DFT results

| formula | symmetry | case | functional | remark | p contribution to the site's PAW-sphere spin magnetisation [electrons] |
|---|---|---|---|---|---|
| α-quartz SiO2 | P3221 | Re on Si's site, charge -1, spin 2, about C2 symmetry, nucleus: O with 1 Si at 1.58 Å and 1 Re at 1.97 Å, 1.97 Å from the atom with the most spin, mean of 2 alike | HSE06 | the ground state is unsure | 0.073 |
| alpha-Al2O3 | R-3c | Si on Al's site next to interstitial H, charge +1, spin 1/2, about C1 symmetry, nucleus: O with 4 Al at 1.84 to 1.98 Å and 1 H at 2.03 Å, 2.03 Å from the atom with the most spin | HSE06 | this charge is never the stable one | 0.040 |
| beta-Si3N4 | P63/m | vacancy of Si, charge -3, spin 1/2, about Cs symmetry, nucleus: N with 3 Si at 1.72 to 1.78 Å, 2.83 Å from the atom with the most spin | HSE06 | - | 0.009 |
| monoclinic HfO2 | P2_1/c, no. 14 | P at the O position (P_O), charge +2, spin 1/2, on the O site with 3 Hf at a mean 2.08 Å, about C1 symmetry, nucleus: O with 3 Hf at 2.07 to 2.17 Å and 1 P at 2.36 Å, 2.36 Å from the atom with the most spin | HSE06 | this charge is never the stable one | 0.041 |